Within DFT-r2SCAN, Ba6Au3AsP2 [Immm] is found to have a Debye temperature (elastic) of 192.8 K. ScAl2Te4 [Imma, orthorhombic] was studied in PET-MAD-S 1.6 (machine-learned potential), where its Debye temperature (elastic) equals 228.0 K.